Q: What does r2SCAN give for C2CdN2S2 (space group Pm)?
A: The V/N is 20.5 Å³/atom.

Task: estimate the r2SCAN result for BKPt (space group P-6m2).
Answer: V/N 19.8 Å³/atom